DFT results

compound; symmetry; theory; phonon free energy at 50 K [meV atom⁻¹]; phonon free energy at 100 K [meV atom⁻¹]; phonon free energy at 200 K [meV atom⁻¹]; phonon free energy at 298 K [meV atom⁻¹]; phonon free energy at 600 K [meV atom⁻¹]; phonon free energy at 1000 K [meV atom⁻¹]
Ca(SCN)2·4H2O; P3_221; r2SCAN+rVV10; 174; 172; 164; 149; 75; -67